Calculated properties

AgCo2NiF8 [Cmmm], (010) surface, 10.2 Å film; PBEsol+DMFT (remark: not the ground state); max. long-lived d moment (PM state) 2.907 Bohr magnetons; maximum instantaneous local moment of a d shell 2.923 Bohr magnetons